Computed values

- Bi2Cd5O8 in I4/mmm, (110) surface: r2SCAN surface formation energy 0.5 J m⁻²
- Co3Ga2 in P4/mmm: r2SCAN+rVV10 (remark: the magnetic order is undecided) magnetic moment 0.5 μB/atom
- Hf4Nb2Mn7 in R-3m: r2SCAN B_0 102 GPa
- O7 Sr1 Te2 Zn2 in C2, No. 5: r2SCAN volume per atom 16 Å³ per atom
- Fe13 O20 Zr2 in I4̄, No. 82: r2SCAN volume per atom 11 Å³ per atom
- C1 Ta7 in C2/m, No. 12: r2SCAN volume per atom 17 Å³ per atom
- Cu3 Hf1 O5 in C2, No. 5: r2SCAN ΔE_f -1.7 eV atom⁻¹
- Al1 Li2 Mn2 Ni1 O8 in P2₁, No. 4: r2SCAN+U volume per atom 9 Å³ per atom